First-principles data

hydroxyl-terminated α-Al₂O₃(0001) at a bridging OH coverage of 15.3 nm⁻², adsorbed product of the step O-H* + Ir(acac)3 → O-Ir(acac)2* + Hacac, 0.73 nm⁻² coverage
functional: r²SCAN on r²SCAN+rVV10 geometries
remark: the product may have lower forms
vacuum level (VL) shift due to the adsorbate, referenced to the adsorbate-free surface: 0.28 eV

clean Ge(100)-p(2×2) with buckled dimers, intact adsorbed SiH(NMe2)3, 0.78 nm⁻² coverage
functional: r²SCAN on r²SCAN+rVV10 geometries
vacuum level (VL) shift due to the adsorbate, referenced to the adsorbate-free surface: -1.73 eV

(101) face of alpha-cristobalite SiO₂ with 2.4 O-bound trimethylsilyl groups and 2.4 OH groups per square nanometre, intact adsorbed SiPh(OMe)3, 0.61 nm⁻² coverage
functional: r²SCAN on r²SCAN+rVV10 geometries
remark: one of several forms of this termination
vacuum level (VL) shift due to the adsorbate, referenced to the adsorbate-free surface: -0.37 eV